Computed values

formula & system & method & remark & adsorption energy (negative if bound) [eV] \\
\hline
SiF4 adsorbed on dried amorphous SiO2, with strained, exposed Si and 1.4 free OH per nm² & coverage 0.69 per nm², intact & HSE06-D3//r²SCAN+rVV10 & the same calculation in r2SCAN+rVV10 missed its lab check; one small patch, and a learned potential made the glass; the surface is metastable, as it has a lower form; at best metastable, as a reacted form is lower in r2SCAN+rVV10 & -0.46 \\